Computed values

LiF by PBEsol-1/2 -> PBEsol-1/2 lowest direct band gap minus fundamental band gap 0.00 eV